Calculated properties

## clean bixbyite Y2O3(111) surface, etch step *Y + *OH + HCl(g) → *Y-Cl + H2O(g) (HCl turning OH into H2O; once the site has reacted with 1 HCl), 1.94 nm² supercell
r²SCAN+rVV10 results
length of the new Y-Cl bond in the product: 2.80 Å